formula & space group & case & theory & remark & result \\
\hline
TaMgLaSrO$_{6}$ & No. 7 & Zr$_{La}$ defect & r2SCAN with HSE06 band edges & - & zero-phonon energy for hole capture at a centre of charge 0 4.74 eV; d$_{FC}$ (hole capture, initial charge state 0) 1.02 eV; mean phonon energy ħω for hole capture at q = 0 68 meV; S (Huang–Rhys, lower bound) for h⁺ capture at q = 0 15.1; classical barrier for nonradiative hole capture in charge state 0 3.37 eV; luminescence band maximum for radiative capture of a hole by the defect with charge 0 3.71 eV \\
SnHfO$_{4}$ & No. 65 & N$_{O}$ defect, 4i position, fractional coordinates 0, 0.31, 0 & r2SCAN with HSE06 band edges & further charges may be stable & zero-phonon energy for hole capture at a centre of charge -1 2.34 eV; d$_{FC}$ (hole capture, initial charge state -1) 1.05 eV; mean phonon energy ħω for hole capture at q = -1 52 meV; S (Huang–Rhys, lower bound) for h⁺ capture at q = -1 20.2; classical barrier for nonradiative hole capture in charge state -1 0.40 eV; luminescence band maximum for radiative capture of a hole by the defect with charge -1 1.30 eV \\